We ran rev-vdW-DF2 on GaNbF8 (space group Cmmm) and found that its formation energy per atom is -2.90 eV/atom.
We ran r²SCAN on ordered RbK0.5Na0.5CuSb (space group Pm) and found that its formation energy per atom is -0.37 eV/atom.
When RuCo7 (space group Pmmm) is calculated with GAM (remark: doubtful: it includes the strain energy of another functional's geometry), the formation energy per atom is 0.08 eV/atom.
We ran PBEsol on Ca7In3O2 (space group Cmmm) and found that its formation energy per atom is -1.32 eV/atom.
We ran HSE06 on ordered WSe1.6Te0.4 (space group P3m1) (remark: doubtful: it includes the strain energy of another functional's geometry) and found that its formation energy per atom is -0.21 eV/atom.
When PdAg2CuIn2 (space group P3m1) is calculated with SevenNet-0 (machine-learned potential), the formation energy per atom is -0.12 eV/atom.
We ran PBEsol on GdCoC2 (space group Cc) and found that its formation energy per atom is -0.42 eV/atom.
When InAl3PAs3 (space group Pmm2) is calculated with PBEsol, the formation energy per atom is -0.39 eV/atom.
When ordered Hf0.5Zr0.5SnS4 (space group C2/m) is calculated with PBEsol, the formation energy per atom is -0.94 eV/atom.
When CaCdZnSi2 (space group I-4m2) is calculated with PBEsol, the formation energy per atom is -0.23 eV/atom.
When SrZn3Ga (space group I4mm) is calculated with LDA (remark: doubtful: it includes the strain energy of another functional's geometry), the formation energy per atom is -0.29 eV/atom.
When Pt2CoAl3 (space group P4/mmm) is calculated with PBEsol, the formation energy per atom is -0.83 eV/atom.
We ran PBEsol on Ta12FeOs3 (space group I4/mmm) and found that its formation energy per atom is -0.21 eV/atom.
When LaMnTiSn2 (space group I-4m2) is calculated with mBEEF (remark: doubtful: it includes the strain energy of another functional's geometry), the formation energy per atom is -0.47 eV/atom.
When CdSnZn2O4 (space group P2/m) is calculated with r²SCAN, the formation energy per atom is -1.20 eV/atom.
When Ru2NiAl4 (space group R-3m) is calculated with HSE06, the formation energy per atom is -0.64 eV/atom.